1. GaAs(110), with one OH on each top Ga and one H on each top As, band of the Ga-O stretch of O bonded to Ga and Mo (mixed with the skeletal bend at Mo bonded to Cl and three O; one mode per cell) at the reacting site after the step O-H* + MoO2Cl2 → O-MoO2Cl* + HCl, 1.4 nm² cell: PBEsol (remark: not checked against measurements; the product may have lower forms) I_IR per cell (E ⊥ surface) 2.1 km/mol
2. Ge(001)-2×1 surface without adsorbates, band of the Ge-H stretch of GeH bonded to three Ge (one mode per cell) at the reacting site after the step AsH3(g) → AsH2* + H* (at the two atoms of one dimer (bare Ge and bare Ge)), 2.6 nm² cell: r2SCAN+rVV10 (remark: not checked against measurements; the product may have lower forms) I_IR per cell (E ⊥ surface) 20 km/mol
3. uncovered amorphous InGaZnO4, band of the antisymmetric C-H stretch of CH3 bonded to two Zn (the higher in wavenumber of 2 such; one mode per cell) at the reacting site after the step AlMe2* → AlMe* + Me* (earlier: AlMe3 monomer dissociates at its bond to Me), 1.2 nm² cell: PBEsol (remark: not checked against measurements; one small patch, and a learned potential made the glass; the product may have lower forms) I_IR per cell (E ⊥ surface) 0.2 km/mol
4. NH2/H-terminated Si(100)-(2×1) (one of each per dimer, all NH2 on the same side of the dimer row), band of the Si-N stretch of NH bonded to Mo and Si (mixed with the Mo-N stretch of NH bonded to Mo and Si; the higher in wavenumber of 2 such; one mode per cell) at the reacting site after the step N-H* + MoO2Cl2 → N-MoO2Cl* + HCl, 1.2 nm² cell: PBEsol (remark: not checked against measurements; the product may have lower forms) I_IR per cell (E ⊥ surface) 78 km/mol
5. surface-hydroxylated α-Al2O3(0001) with bridge-bonded OH at an areal density of 15.3 nm⁻², band of the Al-O stretch of OH bonded to two Al (mixed with the bend of OH bonded to two Al; 3 modes per cell) at the reacting site after the step O-H* + O-MoF5* → (O)2MoF4* + HF (earlier: MoF6 binds at O-H and loses F as HF), 1.4 nm² cell: rev-vdW-DF2 (remark: not checked against measurements; the product may have lower forms; less sure, as it couples to atoms that were held) I_IR per cell (E ⊥ surface) 20 km/mol
6. bare rhodium (111) substrate, band of the antisymmetric C-H stretch of CH2 bonded to C and Rh (one mode per cell) at the reacting site after the step ZnEt2 → ZnEt* + Et*, 1.0 nm² cell: rev-vdW-DF2 (remark: not checked against measurements; the product may have lower forms) I_IR per cell (E ⊥ surface) 0.0 km/mol
7. β-Si3N4(0001) with 6.0 NH2 and 6.0 NH per nm², band of the antisymmetric N-C stretch of CH3 bonded to N (mixed with the rock of CH3 bonded to N; 2 modes per cell) at the reacting site after the step N-H* + HfCp(NMe2)3 → N-Hf(C5H5)(NMe2)2* + HNMe2, 1.5 nm² cell: PBEsol (remark: not checked against measurements; the product may have lower forms) I_IR per cell (E ⊥ surface) 23 km/mol
8. hydroxylated (101) face of α-cristobalite SiO2 with 4.9 OH nm⁻² present as single silanols, band of the bend of OH bonded to Si (mixed with the Si-O stretch of OH bonded to Si; motion of the slab's own bonds; the lower in wavenumber of 2 such; 3 modes per cell) at the reacting site after the step B-O-H* + HfCl4 → B-O-HfCl3* + HCl (earlier: BCl3 binds at O-H and loses Cl as HCl, then H2O replaces the grafted group's Cl with OH, releasing HCl (twice)), 1.6 nm² cell: rev-vdW-DF2 (remark: not checked against measurements; the product may have lower forms) I_IR per cell (E ⊥ surface) 200 km/mol